Calculations on randomly placed V atoms on Ti sites in TiSi2 (Fddd) (2.9 per 100 lattice sites, or 9% of the Ti sites) with PBEsol yield a smallest nearest-neighbour separation between vanadium atoms of 3.17 Å, a minimum V–Ti nearest-neighbor distance of 3.15 Å, a minimum V–Si nearest-neighbor distance of 2.49 Å, a smallest nearest-neighbour separation between titanium atoms of 3.14 Å, a minimum Ti–Si nearest-neighbor distance of 2.52 Å and a smallest nearest-neighbour separation between silicon atoms of 2.47 Å.